DFT results

α-WB was studied in BEEF-vdW, where its DOS near EF (about ±0.4 eV) equals 0.321 states/eV per atom.
Within r2SCAN, a neutral Sc-site vacancy (14-fold site) in Sc9Ga3O2 (space group P-3m1, #164) (28-atom supercell) is found to have a DOS near EF (about ±0.4 eV) of 0.820 states/eV per atom.
Y substituting for Ba in Ba2Ir3O9 (space group I23) (1 in 4) was studied in PBEsol, where its DOS near EF (about ±0.4 eV) equals 0.651 states/eV per atom.
MoIr2 (space group I41/amd) was studied in vdW-DF-cx, where its DOS near EF (about ±0.4 eV) equals 0.744 states/eV per atom.
An Au-for-Pd substitution in Ti2PtPd (space group Cmmm, #65) (1 in every 8 substituted) was studied in r2SCAN+SOC, where its DOS near EF (about ±0.4 eV) equals 1.055 states/eV per atom.
TaIr2Ga (space group P4/mmm) was studied in PBEsol, where its DOS near EF (about ±0.4 eV) equals 0.419 states/eV per atom.
A Zn-for-B substitution (next to 3 N) in B5N4As (space group Imm2, #44) (1 in every 25 substituted) was studied in r2SCAN (remark: doubtful: the cell isn't fully relaxed), where its DOS near EF (about ±0.4 eV) equals 0.034 states/eV per atom.
Within vdW-DF2, Mn2Pd5Sb (space group Pbam) is found to have a DOS near EF (about ±0.4 eV) of 0.523 states/eV per atom and a largest single-site spin moment (m_max) of 3.900 μ_B.
A neutral Ti-site vacancy in Ti2TaNbC4 (space group R-3m, #166) (32-atom supercell) was studied in r2SCAN, where its DOS near EF (about ±0.4 eV) equals 0.241 states/eV per atom.
Within r2SCAN, a neutral Mg-site vacancy (site 1 of 3) in Mg3TiRh4 (space group P4/mmm, #123) (32-atom supercell) is found to have a DOS near EF (about ±0.4 eV) of 0.463 states/eV per atom.
A neutral Fe-on-Zn antisite defect in TiFe4Zn (space group F-43m, #216) (24-atom supercell) was studied in r2SCAN+rVV10 (remark: doubtful), where its DOS near EF (about ±0.4 eV) equals 0.658 states/eV per atom, its spin polarization around the Fermi energy equals -32.32 %, its total spin magnetic moment of the cell equals 33.09 μ_B and its largest single-site spin moment (m_max) equals 3.074 μ_B.
Ga4NP2As (space group P3m1, #156) was studied in r2SCAN+D3(BJ)-ATM, where its DOS near EF (about ±0.4 eV) equals 0.050 states/eV per atom.
A neutral Pt-site vacancy in MgPt2Ga (space group P63/mmc, #194) (32-atom supercell) was studied in HSE06, where its DOS near EF (about ±0.4 eV) equals 0.304 states/eV per atom.
A neutral Sn-site vacancy (next to 3 Ge and 1 Si) in Sn5Ge6Si5 (space group P3m1, #156) (64-atom supercell) was studied in HSE06, where its DOS near EF (about ±0.4 eV) equals 0.108 states/eV per atom.
Within r2SCAN, an Ag-for-Cu substitution in Pt2CuAl (space group Pmmm, #47) (1 in every 8 substituted) is found to have a DOS near EF (about ±0.4 eV) of 0.237 states/eV per atom.
A neutral Ge-on-Fe antisite defect in CaMnFeGe2 (space group I-4m2, #119) (25-atom supercell) was studied in PBEsol, where its DOS near EF (about ±0.4 eV) equals 0.613 states/eV per atom, its spin polarization around the Fermi energy equals -17.25 %, its total spin magnetic moment of the cell equals 15.6 μ_B and its largest single-site spin moment (m_max) equals 2.333 μ_B.